Simulation summary

stack of amorphous Al2O3 on β-Ga2O3(-201), interface index 2 by TASK (remark: one small model of the interface; the same calculation in HSE06 missed its lab check) => valence band offset (VBM of β-Ga2O3 less that of amorphous Al2O3) -0.72 eV, conduction band offset (CBM of amorphous Al2O3 less that of β-Ga2O3) 2.62 eV
stack of GeO2 on Ge(001) (model 2), interface index 1 by HSE06 hybrid DFT (remark: one small model of the interface; this method missed its lab check) => height of the Ge valence band maximum above that of amorphous GeO₂ 3.23 eV, ΔE_C = E_C(a-GeO₂) − E_C(Ge) 1.29 eV
monolayer SnS2 on a polar monolayer of α-In2Se3-type Ga2S3, 1×1 on 1×1 cells, the polar layer strained to fit, the polar layer's dipole away from SnS2, which lies on its sixfold side by rev-vdW-DF2 with spin-orbit coupling (remark: not checked against measurements) => valence band offset (VBO) of SnS₂ measured upward from the polar layer's valence band edge 0.149 eV, SnS₂ VBM with respect to the vacuum level below the polar layer -5.566 eV, E_CBM(SnS₂) − E_CBM(polar layer) 0.107 eV, E_CBM(SnS₂) − E_vac(below the polar layer) -4.063 eV
stack of pseudomorphic GaP on Si(001), interface index 2 by r2SCAN meta-GGA (remark: the same calculation in HSE06 missed its lab check) => valence band offset (VBM of Si less that of GaP) 0.69 eV
a stack of HfO2/SiO2 on Si0.75Ge0.25(001) strained to Si, interface 3, the second interface of SiO2 with HfO2 by HISS (remark: one small model of the interface; the alloy is an ordered stand-in; the same calculation in HSE06 missed its lab check) => VBO, E_VBM(a-SiO₂) − E_VBM(a-HfO₂) -0.76 eV, conduction band offset (CBO) of amorphous HfO₂ relative to amorphous SiO₂, positive if the HfO₂ CBM is higher -1.43 eV
SnSe₂/Ga₂Se₃ heterobilayer with polar α-In₂Se₃-type Ga₂Se₃, commensurate 1×1/1×1 heterobilayer, strain applied to the polar layer, whose dipole points at SnSe₂ on its 4-fold coordinated face by rev-vdW-DF2 (remark: not checked against measurements; rough, as the gap is nearly or fully closed) => valence band offset (VBO) of SnSe₂ measured upward from the polar layer's valence band edge -0.699 eV, SnSe₂ VBM with respect to the vacuum level below the polar layer -6.937 eV, E_CBM(SnSe₂) − E_CBM(polar layer) -1.157 eV, E_CBM(SnSe₂) − E_vac(below the polar layer) -6.227 eV
stack of SiO2 on 3C-SiC(001), interface index 2 by HISS (remark: one small model of the interface; the same calculation in HSE06 missed its lab check) => valence band offset (VBM of 3C-SiC less that of amorphous SiO2) 2.42 eV, conduction band offset (CBM of amorphous SiO2 less that of 3C-SiC) 3.37 eV
monolayer H-MoTe2 on a polar monolayer of α-In2Se3-type Ga2S3, 1×1 on 1×1 cells, the polar layer strained to fit, the polar layer's dipole towards H-MoTe2, which lies on its fourfold side by optB86b-vdW (remark: not checked against measurements) => valence band offset (H-MoTe2's edge minus the polar layer's) 0.221 eV, valence band edge of H-MoTe2 relative to the vacuum below the polar layer -6.519 eV, conduction band offset (H-MoTe2's edge minus the polar layer's) -0.241 eV, conduction band edge of H-MoTe2 relative to the vacuum below the polar layer -5.353 eV
heterobilayer with HfSe₂ on top of polar CuInP₂Se₆, √3×√3 supercell stacked on 1×1 with a 30° rotation, lattice mismatch taken up by the polar layer, whose dipole points away from the HfSe₂ on its side without Cu by HSE06 on r2SCAN+rVV10 geometries (remark: not checked against measurements) => valence band offset (VBO) of HfSe₂ measured upward from the polar layer's valence band edge 0.426 eV, HfSe₂ VBM with respect to the vacuum level below the polar layer -5.718 eV, E_CBM(HfSe₂) − E_CBM(polar layer) -0.266 eV, E_CBM(HfSe₂) − E_vac(below the polar layer) -4.437 eV
HfO₂/SiO₂ stack on a (110)-oriented silicon substrate, with SiO₂ next to the silicon, interface 3, the second interface of SiO2 with HfO2 by r2SCAN meta-GGA (remark: one small model of the interface; the same calculation in HSE06 missed its lab check) => VBO, E_VBM(a-SiO₂) − E_VBM(a-HfO₂) -0.58 eV, conduction band offset (CBO) of amorphous HfO₂ relative to amorphous SiO₂, positive if the HfO₂ CBM is higher -1.34 eV
a stack of amorphous HfO2 on amorphous InGaZn4O7, interface 1 by TASK (remark: one small model of the interface; the same calculation in HSE06 missed its lab check) => VBO, E_VBM(a-InGaZn₄O₇) − E_VBM(a-HfO₂) -0.11 eV, conduction band offset (CBO) of amorphous HfO₂ relative to amorphous InGaZn₄O₇, positive if the HfO₂ CBM is higher 3.18 eV
monolayer H-WTe2 on a polar monolayer of α-In2Se3, 2×2 on √3×√3 cells, rotated by 30°, the polar layer strained to fit, the polar layer's dipole towards H-WTe2, which lies on its fourfold side by HSE06 on r2SCAN+rVV10 geometries (remark: not checked against measurements) => valence band offset (H-WTe2's edge minus the polar layer's) 0.607 eV, valence band edge of H-WTe2 relative to the vacuum below the polar layer -6.429 eV, conduction band offset (H-WTe2's edge minus the polar layer's) 0.477 eV, conduction band edge of H-WTe2 relative to the vacuum below the polar layer -4.947 eV
heterobilayer with PtS₂ on top of polar CuInP₂S₆, √3×√3 supercell stacked on 1×1 with a 30° rotation, lattice mismatch taken up by the polar layer, whose dipole points away from the PtS₂ on its side without Cu by r2SCAN+rVV10 (remark: not checked against measurements) => valence band offset (VBO) of PtS₂ measured upward from the polar layer's valence band edge 0.128 eV, PtS₂ VBM with respect to the vacuum level below the polar layer -5.904 eV, E_CBM(PtS₂) − E_CBM(polar layer) 0.000 eV, E_CBM(PtS₂) − E_vac(below the polar layer) -3.969 eV
a-Al₂O₃/a-InGaZn₄O₇ stack, interface index 2 by TASK (remark: one small model of the interface; the same calculation in HSE06 missed its lab check) => VBO, E_VBM(a-InGaZn₄O₇) − E_VBM(a-Al₂O₃) 0.29 eV, conduction band offset (CBO) of amorphous Al₂O₃ relative to amorphous InGaZn₄O₇, positive if the Al₂O₃ CBM is higher 3.58 eV
a stack of SiO2 on Si0.75Ge0.25(001) strained to Si, interface 2 by r2SCAN meta-GGA (remark: one small model of the interface; the alloy is an ordered stand-in; the same calculation in HSE06 missed its lab check) => VBM difference, Si₀.₇₅Ge₀.₂₅ minus amorphous SiO₂ 3.76 eV, ΔE_C = E_C(a-SiO₂) − E_C(Si₀.₇₅Ge₀.₂₅) 2.03 eV
monolayer ZrS2 on a polar monolayer of α-In2Se3-type Ga2Se3, 1×1 on 1×1 cells, the polar layer strained to fit, the polar layer's dipole away from ZrS2, which lies on its sixfold side by optB86b-vdW (remark: not checked against measurements) => valence band offset (VBO) of ZrS₂ measured upward from the polar layer's valence band edge -0.725 eV, ZrS₂ VBM with respect to the vacuum level below the polar layer -5.335 eV, E_CBM(ZrS₂) − E_CBM(polar layer) -0.573 eV, E_CBM(ZrS₂) − E_vac(below the polar layer) -4.240 eV